Computed values

crystal & case & theory & remark & shift in adsorption energy vs. the clean surface (positive if weaker) [eV] \\
\hline
Rh(EtCp)(CO)2 adsorbed on Rh(111) precovered with 5.7 NH per nm² & 1.57 nm² cell & r2SCAN+rVV10//rev-vdW-DF2 & the same calculation in rev-vdW-DF2 missed its lab check on clean surfaces; it may split as it lands; the slab's lower magnetic state isn't used & 0.89 \\
Ti(CH3)Cl3 adsorbed on Si-terminated C54-TiSi2(111) precovered with 3.7 N(CH3)2 per nm² & 1.36 nm² cell & optB88-vdW//rev-vdW-DF2 & the same calculation in rev-vdW-DF2 missed its lab check on clean surfaces; an adsorbed state may be short-lived; it binds differently on the clean surface & 0.41 \\
CHOH/Ir(111) with 3.1 acac nm⁻² preadsorbed & 1.61 nm² cell, acac: acetylacetonate & RPBE//rev-vdW-DF2 & the same calculation in rev-vdW-DF2 missed its lab check on clean surfaces; the layer rearranges into a lower form than its reference; the layer has a lower arrangement that the search missed; the search may have missed a lower arrangement of the layer; the clean surface's cell may differ in width & 1.44 \\
RhCl(CO)2 adsorbed on Al/Rh-terminated RhAl(110) precovered with 4.0 C2H5 per nm² & 1.01 nm² cell & r2SCAN+rVV10//rev-vdW-DF2 & the same calculation in rev-vdW-DF2 missed its lab check on clean surfaces; an adsorbed state may be short-lived; it may split as it lands & 0.18 \\
Ru(C6H6)(chd) adsorbed on Al-terminated RuAl(100) precovered with 22.3 Ru per nm² & 1.61 nm² cell, chd: 1,3-cyclohexadiene & optB88-vdW//rev-vdW-DF2 & the same calculation in rev-vdW-DF2 missed its lab check on clean surfaces; the surface itself rearranges; an adsorbate's ring lies on the surface, and has nearly left its metal; it may split as it lands; the search may have missed a lower arrangement of the layer; it binds differently on the clean surface & -5.89 \\
Si2H6 adsorbed on Si-terminated CoSi2(111) carrying 3.4 preadsorbed C2H5C5H4 per nm² & 1.49 nm² surface supercell & optB88-vdW//rev-vdW-DF2 & the same calculation in rev-vdW-DF2 missed its lab check on clean surfaces; the layer has a lower arrangement that the search missed; the clean surface's cell may differ in width & -0.09 \\
NiCp(NO) adsorbed on Al/Ni-terminated NiAl(110) precovered with 12.8 Al per nm² & 0.94 nm² surface supercell & RPBE//rev-vdW-DF2 & the same calculation in rev-vdW-DF2 missed its lab check on clean surfaces; the surface itself rearranges; it binds differently on the clean surface & -1.20 \\
SiH3CH3 adsorbed on Si-terminated NbSi2(10-12) precovered with 3.9 N(CH3)2 per nm² & 1.53 nm² cell & RPBE//rev-vdW-DF2 & the same calculation in rev-vdW-DF2 missed its lab check on clean surfaces; an adsorbed state may be short-lived; it binds differently on the clean surface & 0.32 \\